PBEsol+DMFT at 600 K, paramagnetic predicts that the manganese oxide Mn5O8 (#166) (double counting: following, kelvin: 600) (remark: probably too wide) has an E_g (DMFT, paramagnetic) of 2.5 eV.
r2SCAN predicts that the Eu-Ni-Cu compound EuNi3Cu2 (#191) has a magnetization M of 1.03 μB per atom.
r2SCAN gives BaCuZnAs2 (I-4m2) a ρ_calc of 6.32 g/cm3, an E_hull (compound itself excluded from the hull) of 43 meV per atom, a cohesion energy of 3.32 eV atom⁻¹ and a density of states at the Fermi energy of 0.40 per eV per atom.
r2SCAN+rVV10 predicts that TlNb2O4N (P21/m) has a calculated direct band gap of 2.36 eV.
r2SCAN gives the hafnium vanadium nitride Hf2VN3 (#12) a bulk modulus B of 256 GPa.
r2SCAN predicts that the Li-Cu-Be compound LiCuBe4 (#216) has a bulk modulus B of 105 GPa.
As measured, MoN (phase not stated) has a formation enthalpy of -70 kJ/mol. PBEsol gives MoN (P63/mmc) a formation enthalpy of -0.02 eV atom⁻¹.
r2SCAN gives NdMg2Cd (Fm-3m) a cell volume per atom of 23.9 Å³/atom.
r2SCAN predicts that the cesium sodium gallium fluoride Cs2NaGaF6 (#164) has a cell volume per atom of 19.1 Å³/atom.
HSE06 gives the rubidium thorium uranium oxide Rb2ThUO6 (#123) a calculated direct band gap of 2.36 eV.
HSE06 predicts that Sr2NBr (R-3m) has a calculated E_g of 2.90 eV.
r2SCAN+rVV10 gives the barium platinum telluride Ba2PtTe (#166) a cell volume per atom of 37.2 Å³/atom.